Calculated properties

With PBEsol, we obtain for the (100) surface of Hf2Al (space group I4/mcm) (10.1 Å film) a surface energy of 2.18 J/m2.

Calculations on V4AuCuC2 (space group P-6m2) with HSE06 yield a density of states within about 0.2 eV of the Fermi level of 0.529 states/eV per atom.

Calculations on orthorhombic Mo₂WNbSi₂Ge₆ (space group Imm2) with r²SCAN yield a mean distance from Nb to its 10 nearest neighbours of 2.711 Å.

Calculations on the neutral point defect Cuᵢ in monoclinic AlGa₂BAs₄ (space group Cm) (48 atoms per supercell, pure elements as reference) with MACE-MPA-0 (machine-learned potential) yield a formation energy of 0.88 eV.

Calculations on the neutral point defect Vac_Ge in triclinic Pt₃La₃Ge (space group P1̄) (supercell of 28 atoms) with HSE12 yield a density of states within about 0.4 eV of the Fermi level of 0.542 states/eV per atom.

Calculations on tetragonal NbFeGe₂ (space group P4/nmm) with PBEsol yield a bulk modulus of 163 GPa.

With r2SCAN+D3(BJ), we obtain for a neutral Si vacancy (6-fold site) in Sc3Si5 (space group P1) (32-atom cell) a density of states within about 0.4 eV of the Fermi level of 0.342 states/eV per atom.

Calculations on a tetragonal GaIn₂Te₃(110) slab (space group I4/mmm) (t_film = 9.1 Å) with LDA (remark: doubtful) yield a density of states within about 0.2 eV of the Fermi level of 0.430 states/eV per atom.

Calculations on a trigonal AlZn₂Pd₆La₃(101̄0) slab (space group P3̄m1) (t_film = 4.9 Å) with PBEsol yield a calculated band gap of 0.00 eV.

Calculations on As substituting for Ge (5-fold site) in LaRuGe3 (space group I4mm) (1 in 15) with rev-vdW-DF2 yield a density of states within about 0.4 eV of the Fermi level of 0.385 states/eV per atom.

With HSE06, we obtain for the point defect Ge_In in monoclinic InAsS (space group P2₁/m) (1/8 substitution) (remark: doubtful: it includes the strain energy of another functional's geometry) a substitution energy of 1.18 eV.

With PBEsol, we obtain for Ta3NbMn2 (space group P4/mmm) a lowest optical phonon at the zone centre (negative if imaginary) of 77.73 cm⁻¹.